{"formula": "HfMn2S6", "sg": "P-3m1", "xc": "r2SCAN+rVV10", "remark": "doubtful", "lowest optical phonon at the zone centre (negative if imaginary) [cm⁻¹]": 24.23}
{"formula": "calcium peroxide", "sg": "Cmcm", "case": "under biaxial strain of -3% in the (001) plane", "xc": "DFT-HSE06", "calculated smallest direct gap [eV]": 5.283, "energy relative to the unstrained cell [meV/atom]": 15.04, "mean in-plane stress, positive in tension [GPa]": -5.752}
{"formula": "PtNi2Ge4", "sg": "R-3m", "xc": "DFT-HSE06", "volume [Å³ per atom]": 15.2}
{"formula": "Mg2SSe", "sg": "I-42d", "case": "-2% biaxial strain in the (001) plane", "xc": "DFT-r2SCAN", "energy relative to the unstrained cell [meV/atom]": 3.380, "mean in-plane stress, positive in tension [GPa]": -1.127}
{"formula": "Ca-Co-Cu compound Ca2Co3Cu", "sg": "R-3m", "xc": "DFT-HSE06", "net magnetic moment [μB per atom]": 0.74}
{"formula": "GaBNAs", "sg": "P-6m2", "xc": "LDA (VWN)", "remark": "doubtful: the gap is so narrow that the bands may be inverted", "hole mass (harmonic mean over directions) [m_e]": 0.170}
{"formula": "Hf2 Se2 Ta1 Te4", "sg": "P3m1", "xc": "rVV10", "remark": "without LO-TO splitting", "highest zone-center phonon frequency [cm⁻¹]": 208}
{"formula": "Li-Sc-Au-In compound LiScAuIn", "sg": "F-43m", "xc": "DFT-PBEsol", "remark": "doubtful", "static dielectric constant": 25.3}